First-principles data

With r2SCAN-D4//ωB97X-D3(BJ), we obtain for the gas-phase dissociative electron attachment e⁻ + Al(vinyl)Cl2 → Al(vinyl)Cl + Cl⁻ (remark: not checked against measurements) a thermodynamic energy threshold E_thr at 0 K of 1.47 eV. Calculations on the gas-phase dissociative electron attachment e⁻ + SiI(NMe2)3 → SiI(NMe2)2 + NMe2⁻ with r2SCAN-D4//ωB97X-D3(BJ) (remark: not checked against measurements) yield a thermodynamic energy threshold E_thr at 0 K of 3.29 eV. Calculations on the reaction TeHCl(g) + e⁻ → TeCl⁺(g) + H(g) + 2e⁻ with B2GP-PLYP-D3(BJ)//ωB97X-D3(BJ) (remark: not checked against measurements) yield a thermodynamic energy threshold E_thr at 0 K of 11.29 eV. With ωB97M-V//ωB97X-D3(BJ), we obtain for the reaction MoBr2(CO)(g) + e⁻ → MoBr(CO)⁺(g) + Br(g) + 2e⁻ (remark: not checked against measurements) a thermodynamic energy threshold E_thr at 0 K of 10.83 eV.